Computed values

Al3PAsSb [P3m1] (+2.4% biaxial strain in the (11-20) plane, other dimensions held) was studied in DFT-r2SCAN, where its calculated min. direct gap equals 0.814 eV.
Ti2MoAlN2 [Imm2] (at 4 GPa) was studied in DFT-r2SCAN, where its electronic DOS in a window of about ±0.2 eV centered on the Fermi energy equals 0.632 states/eV per atom.
orthorhombic TaW₂ [Cmcm] was studied in MACE-MPA-0 (machine-learned potential), where its lowest optical phonon frequency at Γ (imaginary shown as negative) equals 118.7 cm-1.
monoclinic Ba₄SbICl₄ [Cm] was studied in DFT-HSE06, where its average electron effective mass equals 0.83 m_e.
L21 InPd₂Ti was studied in BEEF-vdW, where its electronic DOS in a window of about ±0.2 eV centered on the Fermi energy equals 0.909 states/eV per atom, its Fermi velocity averaged over the Fermi surface equals 2.833 10⁵ m/s, its Hill shear modulus equals 30.79 GPa, its Young's modulus (Voigt–Reuss–Hill average) equals 85.69 GPa, its elastic stiffness c11 equals 145.0 GPa and its elastic stiffness c12 equals 125.0 GPa.
tetragonal MgCa₂NAs [P4/mmm] was studied in DFT-r2SCAN, where its formation enthalpy equals -1.17 eV atom⁻¹.
Within DFT (LDA), ZrAl2Ga [P4/mmm] (remark: doubtful: it includes the strain energy of another functional's geometry) is found to have a formation enthalpy of -0.50 eV atom⁻¹.
Within DFT-PBEsol, monoclinic Sn₂Mg₂Se₃Te [Cm] (remark: doubtful) is found to have a static dielectric constant of 70.7.